Computed values

[r2SCAN+rVV10] MgF2(110), ligand transfer F* + SiHCl(CH3)2 → Cl* + SiHF(CH3)2, which hands Cl to a top Mg atom (originally bonded to 5 F), 1.58 nm² cell: Cl-Mg distance at the transition state (a bond that the reaction forms) = 2.48 Å, Si-F distance at the transition state (a bond that the reaction forms) = 2.08 Å, Si-Cl distance at the transition state (a bond that the reaction breaks) = 2.36 Å, F-Mg distance at the transition state (a bond that the reaction breaks, shorter of two) = 1.99 Å, F-Mg distance at the transition state (a bond that the reaction breaks, longer of two) = 2.00 Å, lower bound on the transition state's imaginary frequency = 139 cm-1